Formula	Symmetry	Theory	Formation energy [eV atom⁻¹]	expt.
sodium carbide (Na2C2)	Immm	r2SCAN	0.12	Na2C2 (I41/acd): formation enthalpy 4.1 kcal/mol
BaAl2Te4	I422	r2SCAN	-1.07	-